DFT results

## the gas-phase oxidative addition Ir(acac)(cod) + HI → IrH(acac)(cod)I, acac: acetylacetonate, cod: 1,5-cyclooctadiene
ωB97M-V//ωB97X-D3(BJ) results
Eckart tunnelling correction κ for the highest-energy TS at 100 °C: 1
Eckart tunnelling correction κ for the highest-energy TS at 200 °C: 1
Eckart tunnelling correction κ for the highest-energy TS at 300 °C: 1
Eckart tunnelling correction κ for the highest-energy TS at 400 °C: 1

## amorphous indium gallium zinc oxide with an atomic ratio of In:Ga:Zn = 1:3:2, O atom (neighbours Ga at 1.82 Å (which has 4 O), Ga at 1.83 Å (4 O), Zn at 2.11 Å (4 O)), defect-free, quenched sample 2, 1 eV broadening, energy scale calibrated to ZnO's measured peak
LAK with a full core hole on r²SCAN geometries results
remark: not checked against measurements; a learned potential made the glass
O K-edge σ_abs at peak 1 of 4: 1.04 Mb
peak absorption cross section at the oxygen K edge (2nd peak out of 4): 0.90 Mb
oxygen K-edge X-ray absorption cross section at peak 3 of 4: 0.54 Mb
photoabsorption cross-section σ at O K-edge peak 4 of 4: 0.37 Mb

## an isolated pair of neutral V and Ni atoms, lowest electronic state found, relative to the separate atoms
scalar-relativistic r²SCAN results
remark: not checked against measurements; r2SCAN's free V atom has a configuration that isn't the lowest in CCSD(T)
potential energy of interaction with the atoms 1.4 Å apart: 5.124 eV
potential energy of interaction with the atoms 1.5 Å apart: 2.085 eV
potential energy of interaction with the atoms 1.6 Å apart: 0.265 eV
potential energy of interaction with the atoms 1.8 Å apart: -1.459 eV
potential energy of interaction with the atoms 2 Å apart: -1.955 eV

## silicon in Fd3̄m, ordered substitutional alloy with Pb occupying 1/16 of the Si sites, neutral Si15Pb cell of symmetry F-43m, in tension along [111], other stresses relaxed
r²SCAN results
shortest interatomic distance d(Si–Si) at the highest stress for pairs that were neighbours before straining: 2.37 angstrom
max. Si-Si interatomic distance at max. stress (zero-strain neighbor list): 2.88 angstrom
min. Si-Pb distance at max. stress (neighbors defined at zero strain): 2.64 angstrom
d_max(Si–Pb) at peak stress over pairs that are neighbors at zero strain: 2.80 angstrom

## tetragonal (P42/nmc) Hf0.5Zr0.5O2 with Ca on 3.12% of the cation sites and compensating vacancies on 1.56% of the O sites, clamped to the polar phase's (111) plane at +1% biaxial strain, in its own lowest orientation, one quasi-random Zr16Hf15CaO63 cell
DFT-LDA results
remark: not checked against measurements
shortest pseudocubic lattice parameter: 5.038 angstrom
intermediate pseudocubic lattice parameter: 5.039 angstrom
longest pseudocubic lattice constant: 5.134 angstrom

## low-density amorphous InGaZnO₄ (4.75 g/cm³), O atom (bonded to 1 In and 2 Ga; 2.56 Å from the defect) at interstitial H (charge -1; as H on metal; nearest metals In at 1.9 Å, Zn at 1.9 Å, In at 2.3 Å, Ga at 3.1 Å and In at 3.3 Å)
r²SCAN results
remark: such values missed their lab check; a learned potential made the glass; usually not the lowest form at this charge; includes a lasting rearrangement of the glass
¹⁷O quadrupole coupling constant (C_Q): 5.24 MHz
η (EFG): 0.42

## gaseous SnMe2(OMe)⁻, singlet, anion of: methoxodimethyltin
ωB97X-D3(BJ) results
central atom–ligand distance d(Sn–C): 2.230 angstrom
R_Sn–O: 2.085 angstrom
C–Sn–C interatomic angle: 93 °
θ_C-Sn-O: 96 °

## Pca2_1 ZrO₂:Si with 6.25% Si on the cation sublattice and 3.12% uncompensated O vacancies on the O sublattice, stress-free, one quasi-random Zr30Si2O62 cell, single domain, axis 1 the long one and 3 along the polarization as counted from fluorite
HSE results
remark: not checked against measurements
e33: -1.21 C/m²
e31: -1.44 C/m²
e32: -1.12 C/m²
e15: -0.21 C/m²
e24: 0.61 C/m²

## amorphous In-Ga-Zn oxide (In:Ga:Zn = 2:1:3), In atom (bonded to 5 O; 3.13 Å from the defect) at an O vacancy holding one H (charge +1; as H on metal; the missing O was bonded to 1 In and 2 Zn; nearest metals Zn at 2.0 Å, Zn at 2.2 Å, In at 2.5 Å, Zn at 3.0 Å and In at 3.1 Å)
HSE06 on r²SCAN geometries results
remark: such values missed their lab check, which had only other elements; a learned potential made the glass
¹¹⁵In NMR quadrupolar coupling parameter C_Q: -296 MHz

## gas-phase ion-pair formation e⁻ + MoCl2(NCMe) → MoCl2⁻ + MeCN⁺ + e⁻, NCMe: acetonitrile
r²SCAN-D4//ωB97X-D3(BJ) results
remark: not checked against measurements
thermochemical threshold E_th(0 K): 11.26 eV

## decomposition of adsorbed Mo(C₆H₆)(CO)₃ to adsorbed Mo(C₆H₆)(CO)₂ and adsorbed CO on Mo(110) with 11.4 preadsorbed O atoms per nm², 1.75 nm² cell
harmonic transition-state theory on optB88-vdW//rev-vdW-DF2 results
remark: the same calculation in rev-vdW-DF2 missed its lab check on clean surfaces' barriers; the layer has a lower arrangement that the search missed; the layer rearranges into a higher form than its reference, and a lower one may exist
log₁₀ of the reaction probability per gas-surface collision at 300 °C, without blocking by the layer: 0.0

## RuTaSi in Ima2, r2SCAN structure, axes c < a < b
LAK + Boltzmann transport with a constant relaxation time results
remark: the same calculation in r2SCAN missed its lab check on Hall coefficients for a constant mean free path; so anisotropic that a polycrystal's value can lie far from the mean
low-field ordinary Hall constant at 295 K for a field applied along the a direction (positive if hole-like): -12.3 ×10⁻¹⁰ m³/C
ordinary R_H (B ∥ b, B → 0, 295 K): -6.54 ×10⁻¹⁰ m³/C
ordinary part of the weak-field Hall coefficient at 295 K for H//c (R_H < 0 if electron-like): -0.167 ×10⁻¹⁰ m³/C
direction-averaged initial slope dρ_H/dB of the ordinary Hall resistivity at 295 K (negative if electron-like): -6.33 ×10⁻¹⁰ m³/C

## dissociation of adsorbed RuF into adsorbed Ru and F on Ru(0001) with 15.7 preadsorbed Si atoms per nm², 1.02 nm² cell
optB88-vdW//rev-vdW-DF2 results
remark: the same calculation in rev-vdW-DF2 missed its lab check on clean surfaces' barriers; the barrier may be too high, as the path starts above the reactants' lowest state; the saddle has no imaginary mode on a rigid slab; the layer is metastable; an earlier saddle may be higher
barrier height from the adsorbed reactant to the transition state: 0.49 eV
reverse barrier height, E_b,rev, from products at infinite separation on the surface: 0.56 eV
transition-state destabilization relative to the clean surface, both energies referenced to the gas (positive = less stable): -1.41 eV

## amorphous HfO₂ surface bearing 6.7 OH groups per nm², reaction HfCl4 → HfCl3* + Cl* at a full inhibitor layer of trimethoxy(propyl)silane (bound by Si(nPr)(OMe)3 + H* → SiC5H13O2* + CH4O; 2.5 per nm²), 1.19 nm² cell
optB88-vdW//r²SCAN+rVV10 results
remark: not checked against measurements; in the adsorbed product the ligand only bridges to the surface; one patch of a glass that a learned potential made
E(adsorbed products) − E(separated reactants): -1.36 eV

## reaction SiH2Cl2* → SiH2Cl* + Cl* on Co/Si-terminated CoSi(100) precovered with 8.5 Cl per nm², 1.17 nm² cell
optB88-vdW//rev-vdW-DF2 results
remark: not checked against measurements; the surface itself rearranges; it may split as it lands; the layer rearranges into a higher form than its reference, and a lower one may exist
reaction energy at infinite separation of the adsorbed species: 1.85 eV

## Si nitride Si-N bond cleavage by H₃PO₄ + H₃O⁺ (SiF₃-NHSiH₃ cluster, water as solvent), 3 further explicit waters, etchant at 1 mol/L, its parts already together, associative path
ωB97M-V/SMD//B3LYP-D4 results
remark: this method missed its lab check; in ωB97M-V/SMD it lies below a neighboring minimum, so is no barrier from that side
ΔG‡(TS1) vs. separated reactants (Si–O formation, 25 °C): 25.1 kJ mol⁻¹

## gas-phase ion-pair formation e⁻ + ZnEt(nPr) → Zn(nPr)⁺ + C2H5⁻ + e⁻
ωB97M-V//ωB97X-D3(BJ) results
remark: not checked against measurements
thermochemical threshold E_th(0 K): 9.91 eV

## missing Si atom near the interface of SiO₂ with Si(001) (model 3), 0.6 Å into the Si from interface 2, at a site bonded to 2 O + 2 Si
HISS results
remark: one site in one model; one charge is only metastable; includes a wider rearrangement of the stack; not converged with the cell's size; the same calculation in HSE06 missed its lab check
energy of the +2/+1 charge transition level above the valence-band maximum of silicon: -0.96 eV
energy of the 0/-1 charge transition level above the valence-band maximum of silicon: 2.17 eV
energy of the 0/-2 charge transition level above the valence-band maximum of silicon: 1.79 eV
energy of the -1/-2 charge transition level above the valence-band maximum of silicon: 1.42 eV

## nickel monoaluminide in Pm3̄m, freestanding 1.82 nm thick membrane with (110) surface orientation, made, 9 atomic layers, with 8.6 O atoms/nm² adsorbed in an ordered layer on the top face, 300 K, current along [001], by projection on atomic spheres
r²SCAN results
ballistic conductance projected onto the O adsorbate, normalized to the total: 1.1 %
layer-resolved ballistic conductance fraction (layer 1 from the top, mixed Al–Ni plane): 9.0 %
layer-resolved ballistic conductance fraction (layer 2 from the top, mixed Al–Ni plane): 9.5 %
layer-resolved ballistic conductance fraction (layer 3 from the top, mixed Al–Ni plane): 10.8 %
layer-resolved ballistic conductance fraction (layer 4 from the top, mixed Al–Ni plane): 10.6 %
layer-resolved ballistic conductance fraction (layer 5 from the top, mixed Al–Ni plane): 10.2 %

## LaAlO₃ in the amorphous state, reaction La-O + HF → La-F + H-O of one molecule with one La-O bond, at one 2.59 Å bond picked as typical, with the attacked La bonded to 7 O, and the leaving O to 1 Al and 3 La at angles of 92°, 99° and 102° to the bond
r²SCAN+rVV10 results
remark: this method missed its lab check on reaction energies; a learned potential made the glass; other bonds change too; the search is unsure in glasses with a metal; the molecule falls apart with no barrier
overall reaction energy from the free gas molecule and guest-free glass to the product (negative if downhill): -0.67 eV

## α-cristobalite SiO₂(101) surface with 4.9 single silanol groups per nm², C atom (in C2F4; bonded to 2 F and C, and to O of the surface) of reacted C2F4 (turned into C2HF4O (with OH from the slab, on Si)), coverage 0.61 per nm²
PBEsol ΔSCF on r²SCAN+rVV10 geometries results
remark: not checked against measurements; other products may be lower
C 1s binding energy minus that of C bonded to 2 F and C in gaseous C₂F₄: 0.55 eV

## clean Si(001)-(2×1) surface, reaction Si2H6(g) → Si2H5* + H* (dissociative adsorption; Si2H5 goes to the Ga atom and H to the Si atom) at the two atoms of one dimer (bare Si and bare Ga), 2.36 nm² cell
r²SCAN+rVV10 results
remark: not checked against measurements; one fragment hasn't reached its own site; other bonds change too
product energy referenced to the separated reactants: -0.75 eV

## wurtzite GaN with Ca on 4.17% of the cation sites and Ti on 4.17% of the cation sites, stress-free, one quasi-random Ga44Ca2Ti2N48 cell, single domain
r²SCAN+rVV10 results
remark: not checked against measurements
second-order elastic constant C11: 333 GPa
second-order elastic constant C12: 136 GPa
second-order elastic constant C13: 106 GPa
second-order elastic constant C33: 354 GPa
second-order elastic constant C44: 88 GPa

## 1,3-dimethylimidazol-2-ylidene adsorbed on β-Si3N4(0001) with 6.0 NH2 and 6.0 NH per nm², coverage 0.67 per nm², intact
r²SCAN+rVV10 results
Bader charge on the adsorbate (net, positive for electron loss): 0.02 e
vacuum energy level shift on adsorption: -0.15 eV